DFT results

Formula	System	Theory	Remark	Result
a-SiN:H ([H] = 20 at.%, cell composition Si44N62H26)	reaction Si-H + NH3 → Si-NH2 + H2 of one molecule with one Si-H bond, scissile bond 1.48 Å, one site picked for a low-lying TS, Si reaction center bound to H (1.48 Å), N (1.78 Å), N (1.81 Å) and N (1.82 Å), departing H bound to 1 Si	transition-state theory on r2SCAN+rVV10	not checked against measurements; the glass is a bond-switching model; no tunnelling or back reaction	log10 of the prefactor in s⁻¹ (including the zero-point term, 900 °C) 11.9
hydrogenated amorphous SiC with 42 atomic percent hydrogen (simulated as Si40C44H60)	reaction Si-H + H2O → Si-OH + H2 of one molecule with one Si-H bond, single representative bond, r = 1.48 Å, attacked Si: r(Si-H) = 1.48 Å, r(Si-C) = 1.85/1.87/1.89 Å, leaving H: bound to 1 Si	transition-state theory on r2SCAN+rVV10	not checked against measurements; the glass is a bond-switching model; no tunnelling or back reaction	log10 of the prefactor in s⁻¹ (including the zero-point term, 900 °C) 11.9
organosilicate glass (SiCOH) with two methyl groups to three Si (modelled as Si27C18O45H54)	reaction Si-CH3 + HF → Si-F + CH4 of one molecule with one Si-CH3 bond, at one 1.83 Å bond picked for a low transition state, with the attacked Si bonded to 3 O and 1 C, and the leaving C to 3 H and 1 Si at angles of 110°, 111° and 113° to the bond	transition-state theory on r2SCAN+rVV10	not checked against measurements; the glass is a bond-switching model; no tunnelling or back reaction	log10 of the prefactor in s⁻¹ (including the zero-point term, 25 °C) 13.8; log10 of the rate constant in s⁻¹ (once the molecule is beside the bond, 400 °C) 0.0; log10 of the rate per bond in s⁻¹ (in equilibrium with the gas at 1 bar, 400 °C) -3.6; log10 of the prefactor in s⁻¹ (including the zero-point term, 400 °C) 12.8; log10 of the rate constant in s⁻¹ (once the molecule is beside the bond, 900 °C) 5.2; log10 of the rate per bond in s⁻¹ (in equilibrium with the gas at 1 bar, 900 °C) 0.4
borophosphosilicate glass with three B and two P to 14 Si (modelled as Si28B6P4O75)	reaction B-O + HCl → B-Cl + H-O of one molecule with one B-O bond, at one 1.35 Å bond picked as typical, with the attacked B bonded to 3 O, and the leaving O to 1 B and 1 Si at an angle of 142° to the bond	transition-state theory on r2SCAN+rVV10	not checked against measurements; the glass is a bond-switching model; the highest of 2 saddles; no tunnelling or back reaction	log10 of the prefactor in s⁻¹ (including the zero-point term, 25 °C) 12.1; log10 of the rate constant in s⁻¹ (once the molecule is beside the bond, 400 °C) 0.2; log10 of the rate per bond in s⁻¹ (in equilibrium with the gas at 1 bar, 400 °C) -5.5; log10 of the prefactor in s⁻¹ (including the zero-point term, 400 °C) 11.9; log10 of the rate constant in s⁻¹ (once the molecule is beside the bond, 900 °C) 5.1; log10 of the rate per bond in s⁻¹ (in equilibrium with the gas at 1 bar, 900 °C) -0.8
amorphous SiBCN with 8% H (modelled as Si28B24N54C8H10)	reaction Si-C + NH3 → Si-NH2 + H-C of one molecule with one Si-C bond, at one 1.93 Å bond picked for a low transition state, with the attacked Si bonded to 3 N and 1 C, and the leaving C to 2 B and 2 Si at angles of 95°, 112° and 129° to the bond	transition-state theory on r2SCAN+rVV10	not checked against measurements; the glass is a bond-switching model; no tunnelling or back reaction	log10 of the prefactor in s⁻¹ (including the zero-point term, 25 °C) 13.9; log10 of the prefactor in s⁻¹ (including the zero-point term, 400 °C) 13.2; log10 of the prefactor in s⁻¹ (including the zero-point term, 900 °C) 13.0
OH-containing amorphous SiO2 (OH/Si molar ratio 1/6, cell composition Si36O75H6)	reaction Si-OH + H2 → Si-H + H2O of one molecule with one Si-OH bond, attack at Si with 4 O nearest neighbors, breaking a typical 1.61 Å bond to O, which has 1 H and 1 Si as neighbors and a bond angle of 127°	transition-state theory on r2SCAN+rVV10	not checked against measurements; the glass is a bond-switching model; no tunnelling or back reaction	log10 of the prefactor in s⁻¹ (including the zero-point term, 900 °C) 9.0
hydrogenated amorphous SiCN with 39 atomic percent hydrogen (simulated as Si36N22C28H54)	reaction Si-C + CH3OH → Si-OCH3 + H-C of one molecule with one Si-C bond, scissile bond of 1.92 Å chosen to give a low-energy transition structure, attacked Si center bearing 2 N and 2 C, departing C bearing 1 H and 3 Si, angled 93°, 102° and 146° from that bond	transition-state theory on r2SCAN+rVV10	not checked against measurements; the glass is a bond-switching model; no tunnelling or back reaction	log10 of the prefactor in s⁻¹ (including the zero-point term, 25 °C) 12.9; log10 of the rate constant in s⁻¹ (once the molecule is beside the bond, 400 °C) 4.8; log10 of the rate per bond in s⁻¹ (in equilibrium with the gas at 1 bar, 400 °C) 2.2; log10 of the prefactor in s⁻¹ (including the zero-point term, 400 °C) 11.8; log10 of the rate constant in s⁻¹ (once the molecule is beside the bond, 900 °C) 7.5; log10 of the rate per bond in s⁻¹ (in equilibrium with the gas at 1 bar, 900 °C) 3.4
silicon-rich a-SiN:H ([H] = 13 at.%, cell composition Si52N56H16)	reaction Si-H + H2O → Si-OH + H2 of one molecule with one Si-H bond, at one 1.49 Å bond picked for a low transition state, with the attacked Si bonded to 1 H, 2 N and 1 Si, and the leaving H to 1 Si	transition-state theory on r2SCAN+rVV10	not checked against measurements; the glass is a bond-switching model; no tunnelling or back reaction	log10 of the prefactor in s⁻¹ (including the zero-point term, 25 °C) 14.7; log10 of the rate constant in s⁻¹ (once the molecule is beside the bond, 400 °C) 8.7; log10 of the rate per bond in s⁻¹ (in equilibrium with the gas at 1 bar, 400 °C) 0.5; log10 of the prefactor in s⁻¹ (including the zero-point term, 400 °C) 13.7; log10 of the rate constant in s⁻¹ (once the molecule is beside the bond, 900 °C) 10.5; log10 of the rate per bond in s⁻¹ (in equilibrium with the gas at 1 bar, 900 °C) 2.6
amorphous SiO_x (x = 1.75) in a supercell of composition Si40O70	reaction Si-Si + HF → Si-F + H-Si of one molecule with one Si-Si bond, one typical bond, r = 2.32 Å, attacked Si with CN_O = 3 and CN_Si = 1, leaving Si with CN_O = 3 and CN_Si = 1, leaving-atom angles to the bond 104°/114°/115°	transition-state theory on r2SCAN+rVV10	not checked against measurements; the glass is a bond-switching model; other bonds change too; no tunnelling or back reaction	log10 of the prefactor in s⁻¹ (including the zero-point term, 25 °C) 13.6; log10 of the rate constant in s⁻¹ (once the molecule is beside the bond, 400 °C) -0.5; log10 of the rate per bond in s⁻¹ (in equilibrium with the gas at 1 bar, 400 °C) -3.3; log10 of the prefactor in s⁻¹ (including the zero-point term, 400 °C) 12.7; log10 of the rate constant in s⁻¹ (once the molecule is beside the bond, 900 °C) 4.8; log10 of the rate per bond in s⁻¹ (in equilibrium with the gas at 1 bar, 900 °C) 0.6
organosilicate glass (SiCOH) with one methyl group to each Si (modelled as Si22C22O33H66)	reaction Si-O + H2O → Si-OH + H-O of one molecule with one Si-O bond, at one 1.63 Å bond picked as typical, with the attacked Si bonded to 3 O and 1 C, and the leaving O to 2 Si at an angle of 148° to the bond	transition-state theory on r2SCAN+rVV10	not checked against measurements; the glass is a bond-switching model; rough, as the saddle's unstable mode wasn't resolved; no tunnelling or back reaction	log10 of the prefactor in s⁻¹ (including the zero-point term, 25 °C) 13.2; log10 of the rate constant in s⁻¹ (once the molecule is beside the bond, 400 °C) -0.5; log10 of the rate per bond in s⁻¹ (in equilibrium with the gas at 1 bar, 400 °C) -5.9; log10 of the prefactor in s⁻¹ (including the zero-point term, 400 °C) 12.4; log10 of the rate constant in s⁻¹ (once the molecule is beside the bond, 900 °C) 4.8; log10 of the rate per bond in s⁻¹ (in equilibrium with the gas at 1 bar, 900 °C) -1.2
densified non-crystalline SiO2	reaction Si-O + H2O → Si-OH + H-O of one molecule with one Si-O bond, attack on the Si of an SiO4 unit at one 1.62 Å bond chosen for a low saddle point, leaving O shared by 2 Si with a bridging angle of 138°	transition-state theory on r2SCAN+rVV10	not checked against measurements; the glass is a bond-switching model; no tunnelling or back reaction	log10 of the prefactor in s⁻¹ (including the zero-point term, 900 °C) 13.7
amorphous silicon oxycarbide with 9% C and no H (modelled as Si42C10O64)	reaction Si-O + NH3 → Si-NH2 + H-O of one molecule with one Si-O bond, at one 1.68 Å bond picked for a low transition state and for a low product, with the attacked Si bonded to 3 O and 1 C, and the leaving O to 2 Si at an angle of 125° to the bond	transition-state theory on r2SCAN+rVV10	not checked against measurements; the glass is a bond-switching model; no tunnelling or back reaction	log10 of the prefactor in s⁻¹ (including the zero-point term, 25 °C) 13.4; log10 of the rate constant in s⁻¹ (once the molecule is beside the bond, 400 °C) 9.0; log10 of the rate per bond in s⁻¹ (in equilibrium with the gas at 1 bar, 400 °C) 6.9; log10 of the prefactor in s⁻¹ (including the zero-point term, 400 °C) 12.9; log10 of the rate constant in s⁻¹ (once the molecule is beside the bond, 900 °C) 10.5; log10 of the rate per bond in s⁻¹ (in equilibrium with the gas at 1 bar, 900 °C) 6.2
hydrogenated amorphous SiCN with 21 atomic percent hydrogen (simulated as Si46N32C26H28)	reaction Si-C + HF → Si-F + H-C of one molecule with one Si-C bond, Si–C 1.91 Å, one bond taken as typical, target Si linked to 2 N and 2 C, outgoing C linked to 4 Si at 98°/118°/137° to the bond	transition-state theory on r2SCAN+rVV10	not checked against measurements; the glass is a bond-switching model; no tunnelling or back reaction	log10 of the prefactor in s⁻¹ (including the zero-point term, 25 °C) 13.8; log10 of the prefactor in s⁻¹ (including the zero-point term, 400 °C) 13.1; log10 of the prefactor in s⁻¹ (including the zero-point term, 900 °C) 12.8
fluorinated silica glass (SiOF) at 7 at.% F (simulated as Si36F8O68)	reaction Si-F + HF → Si-F + HF of one molecule with one Si-F bond, single representative bond, r = 1.58 Å, attacked Si: r(Si-F) = 1.58 Å, r(Si-O) = 1.60/1.61/1.61 Å, leaving F: bound to 1 Si	transition-state theory on r2SCAN+rVV10	not checked against measurements; the glass is a bond-switching model; no tunnelling or back reaction	log10 of the prefactor in s⁻¹ (including the zero-point term, 25 °C) 12.9; log10 of the rate constant in s⁻¹ (once the molecule is beside the bond, 400 °C) 0.7; log10 of the rate per bond in s⁻¹ (in equilibrium with the gas at 1 bar, 400 °C) -2.5; log10 of the prefactor in s⁻¹ (including the zero-point term, 400 °C) 12.1; log10 of the rate constant in s⁻¹ (once the molecule is beside the bond, 900 °C) 5.3; log10 of the rate per bond in s⁻¹ (in equilibrium with the gas at 1 bar, 900 °C) 1.1
organosilicate glass (SiCOH) with one methyl group to three Si (modelled as Si30C10O55H30)	reaction Si-O + HCl → Si-Cl + H-O of one molecule with one Si-O bond, at one 1.63 Å bond picked as typical, with the attacked Si bonded to 3 O and 1 C, and the leaving O to 2 Si at an angle of 144° to the bond	transition-state theory on r2SCAN+rVV10	not checked against measurements; the glass is a bond-switching model; the highest of 2 saddles; no tunnelling or back reaction	log10 of the prefactor in s⁻¹ (including the zero-point term, 900 °C) 12.5
glassy phosphosilicate network of composition Si32P4O74 with 0.125 P atoms per Si	reaction P-O + HCl → P-Cl + H-O of one molecule with one P-O bond, single site picked for low TS energy, d(P–O) = 1.58 Å, attacked P coordination 4 O, leaving O coordination 1 P + 1 Si, ∠P–O–Si = 137°	transition-state theory on r2SCAN+rVV10	not checked against measurements; the glass is a bond-switching model; other bonds change too; the highest of 2 saddles; no tunnelling or back reaction	log10 of the prefactor in s⁻¹ (including the zero-point term, 900 °C) 12.1
borosilicate glass with an atomic ratio B:Si = 4:15 (modeled as Si30B8O72)	reaction Si-O + HF → Si-F + H-O of one molecule with one Si-O bond, attack on the Si of an SiO4 unit at one 1.62 Å bond chosen for a low saddle point, leaving O shared by 2 Si with a bridging angle of 130°	transition-state theory on r2SCAN+rVV10	not checked against measurements; the glass is a bond-switching model; the attacked bond doesn't fully break; no tunnelling or back reaction	log10 of the prefactor in s⁻¹ (including the zero-point term, 900 °C) 12.6
amorphous phase of Si4O5N2	reaction Si-O + HF → Si-F + H-O of one molecule with one Si-O bond, attack on Si bonded to 3 O and 1 N, cleaving one 1.64 Å bond to O that bridges 2 Si at 125°, site chosen for low TS energy	transition-state theory on r2SCAN+rVV10	not checked against measurements; a learned potential made the glass; the attacked bond doesn't fully break; no tunnelling or back reaction	log10 of the prefactor in s⁻¹ (including the zero-point term, 25 °C) 14.3; log10 of the rate constant in s⁻¹ (once the molecule is beside the bond, 400 °C) 9.4; log10 of the rate per bond in s⁻¹ (in equilibrium with the gas at 1 bar, 400 °C) 4.0; log10 of the prefactor in s⁻¹ (including the zero-point term, 400 °C) 13.6; log10 of the rate constant in s⁻¹ (once the molecule is beside the bond, 900 °C) 11.0; log10 of the rate per bond in s⁻¹ (in equilibrium with the gas at 1 bar, 900 °C) 4.7
amorphous phase of MgSiO3	reaction Si-O + H2O → Si-OH + H-O of one molecule with one Si-O bond, single site picked for low TS energy, d(Si–O) = 1.55 Å, attacked Si coordination 4 O, leaving O coordination 1 Si + 1 Mg, ∠Si–O–Mg = 151°	transition-state theory on r2SCAN+rVV10	not checked against measurements; a learned potential made the glass; other bonds change too; includes the molecule's move from another atom, where it may react more easily; rough, as the saddle's unstable mode wasn't resolved; the attacked bond doesn't fully break; no tunnelling or back reaction	log10 of the prefactor in s⁻¹ (including the zero-point term, 25 °C) 13.5; log10 of the prefactor in s⁻¹ (including the zero-point term, 400 °C) 13.4; log10 of the prefactor in s⁻¹ (including the zero-point term, 900 °C) 13.4
amorphous ZrSiO4	reaction Zr-O + H2O → Zr-OH + H-O of one molecule with one Zr-O bond, at one 2.02 Å bond picked for a low product, with the attacked Zr bonded to 6 O, and the leaving O to 3 Zr at angles of 92° and 159° to the bond	transition-state theory on r2SCAN+rVV10	not checked against measurements; a learned potential made the glass; other bonds change too; includes the molecule's move from another atom, where it may react more easily; rough, as the saddle's unstable mode wasn't resolved; the attacked bond doesn't fully break; a higher saddle may lie on the way; no tunnelling or back reaction	log10 of the prefactor in s⁻¹ (including the zero-point term, 25 °C) 12.8; log10 of the prefactor in s⁻¹ (including the zero-point term, 400 °C) 12.6; log10 of the prefactor in s⁻¹ (including the zero-point term, 900 °C) 12.5
amorphous SiO_x (x = 1.5) in a supercell of composition Si44O66	reaction Si-O + H2O → Si-OH + H-O of one molecule with one Si-O bond, attack on Si bonded to 3 O and 1 Si, at one 1.65 Å bond chosen for a low-energy TS, the leaving O linking 2 Si at 121°	transition-state theory on r2SCAN+rVV10	not checked against measurements; the glass is a bond-switching model; the highest of 2 saddles; no tunnelling or back reaction	log10 of the prefactor in s⁻¹ (including the zero-point term, 25 °C) 13.8; log10 of the rate constant in s⁻¹ (once the molecule is beside the bond, 400 °C) 4.4; log10 of the rate per bond in s⁻¹ (in equilibrium with the gas at 1 bar, 400 °C) 0.5; log10 of the prefactor in s⁻¹ (including the zero-point term, 400 °C) 12.9; log10 of the rate constant in s⁻¹ (once the molecule is beside the bond, 900 °C) 7.7; log10 of the rate per bond in s⁻¹ (in equilibrium with the gas at 1 bar, 900 °C) 2.5
amorphous phase of HfSiO4	reaction Hf-O + HCl → Hf-Cl + H-O of one molecule with one Hf-O bond, for one 2.16 Å Hf–O linkage taken as typical, its attacked Hf having 7 bonds to O and its outgoing O having 1 to Si and 2 to Hf, at 91° and 137° to the linkage	transition-state theory on r2SCAN+rVV10	not checked against measurements; a learned potential made the glass; rough, as the saddle's unstable mode wasn't resolved; the attacked bond doesn't fully break; no tunnelling or back reaction	log10 of the prefactor in s⁻¹ (including the zero-point term, 25 °C) 12.7; log10 of the prefactor in s⁻¹ (including the zero-point term, 400 °C) 12.3; log10 of the prefactor in s⁻¹ (including the zero-point term, 900 °C) 12.2
amorphous phase of InGaZnO4	reaction In-O + H2O → In-OH + H-O of one molecule with one In-O bond, site: one bond selected for low TS energy, length: 2.12 Å, attacked In neighbours: 6 O, leaving O neighbours: 1 Zn + 2 In, angles to the bond at O: 116°, 138°	transition-state theory on r2SCAN+rVV10	not checked against measurements; a learned potential made the glass; other bonds change too; includes the molecule's move from another atom, where it may react more easily; the attacked bond doesn't fully break; no tunnelling or back reaction	log10 of the prefactor in s⁻¹ (including the zero-point term, 25 °C) 14.1; log10 of the prefactor in s⁻¹ (including the zero-point term, 400 °C) 13.4; log10 of the prefactor in s⁻¹ (including the zero-point term, 900 °C) 13.2
CH2-bridged OSG (SiCOH) with CH2 at 25% of the bridging sites (modeled as Si32C16O48H32)	reaction Si-C + HCl → Si-Cl + H-C of one molecule with one Si-C bond, scissile bond of 1.87 Å chosen to give a low-energy transition structure, attacked Si center bearing 2 O and 2 C, departing C bearing 2 H and 2 Si, angled 108°, 108° and 120° from that bond	transition-state theory on r2SCAN+rVV10	not checked against measurements; the glass is a bond-switching model; no tunnelling or back reaction	log10 of the prefactor in s⁻¹ (including the zero-point term, 900 °C) 12.7